DFT results

| compound | space group | functional | result |
|---|---|---|---|
| NaLaS2 | R-3m | r2SCAN+rVV10 | unsigned quadrupole coupling constant (QCC) of La 23.9 MHz; La NQR frequency ν_NQR (highest line) 5.12 MHz; zz component of the S electric-field-gradient tensor in its principal axis system 0.034 ×10²¹ V/m²; EFG asymmetry parameter η at the S site 0.00; unsigned quadrupole coupling constant (QCC) of S 0.056 MHz; S NQR frequency ν_NQR (highest line) 0.028 MHz |
| Ti2MnIr2CuAl2 | P-4m2 | r2SCAN | unsigned quadrupole coupling constant (QCC) of Mn 12.6 MHz; Mn NQR frequency ν_NQR (highest line) 3.79 MHz; zz component of the Al electric-field-gradient tensor in its principal axis system -0.74 ×10²¹ V/m²; EFG asymmetry parameter η at the Al site 0.57; unsigned quadrupole coupling constant (QCC) of Al 2.64 MHz; Al NQR frequency ν_NQR (highest line) 0.749 MHz |
| MgPt5Ga | P4/mmm | r2SCAN | unsigned quadrupole coupling constant (QCC) of Ga 6.72 MHz; Ga NQR frequency ν_NQR (highest line) 3.36 MHz |
| HfPd6Ga | P4/mmm | r2SCAN | unsigned quadrupole coupling constant (QCC) of Ga 3.16 MHz; Ga NQR frequency ν_NQR (highest line) 1.58 MHz |
| RbTcO2F4 | P-42_1m | r2SCAN+rVV10 | unsigned quadrupole coupling constant (QCC) of Tc 34.5 MHz; Tc NQR frequency ν_NQR (highest line) 5.45 MHz; zz component of the O electric-field-gradient tensor in its principal axis system 8.53 ×10²¹ V/m²; EFG asymmetry parameter η at the O site 0.36; unsigned quadrupole coupling constant (QCC) of O 5.28 MHz; O NQR frequency ν_NQR (highest line) 1.54 MHz |
| Ti2Ir3Zn2 | C2/m | r2SCAN | unsigned quadrupole coupling constant (QCC) of Zn 16.5 MHz; Zn NQR frequency ν_NQR (highest line) 4.53 MHz |
| BaBiO2F | P2_1/m | r2SCAN | unsigned quadrupole coupling constant (QCC) of Bi 615 MHz; Bi NQR frequency ν_NQR (highest line) 97.9 MHz; zz component of the F electric-field-gradient tensor in its principal axis system -0.34 ×10²¹ V/m²; EFG asymmetry parameter η at the F site 0.87 |
| Zr2PdGa | Amm2 | r2SCAN | unsigned quadrupole coupling constant (QCC) of Ga 27.5 MHz; Ga NQR frequency ν_NQR (highest line) 13.8 MHz |
| CaCoPN | P4/nmm | r2SCAN | unsigned quadrupole coupling constant (QCC) of Co 25.3 MHz; Co NQR frequency ν_NQR (highest line) 5.42 MHz; zz component of the P electric-field-gradient tensor in its principal axis system -0.93 ×10²¹ V/m²; EFG asymmetry parameter η at the P site 0.00; zz component of the N electric-field-gradient tensor in its principal axis system 1.59 ×10²¹ V/m²; EFG asymmetry parameter η at the N site 0.00 |
| RbSm2CuSe4 | Cmcm | r2SCAN+rVV10 | unsigned quadrupole coupling constant (QCC) of Cu 12.8 MHz; Cu NQR frequency ν_NQR (highest line) 7.30 MHz |
| FeRhSbO6 | P-31c | r2SCAN+U | unsigned quadrupole coupling constant (QCC) of Sb 68.1 MHz; Sb NQR frequency ν_NQR (highest line) 20.4 MHz; zz component of the O electric-field-gradient tensor in its principal axis system -10.5 ×10²¹ V/m²; EFG asymmetry parameter η at the O site 0.01; unsigned quadrupole coupling constant (QCC) of O 6.50 MHz; O NQR frequency ν_NQR (highest line) 1.95 MHz |
| C6H10CoN2O8 | C2/c | r2SCAN+U+rVV10 | unsigned quadrupole coupling constant (QCC) of Co 151 MHz; Co NQR frequency ν_NQR (highest line) 32.3 MHz |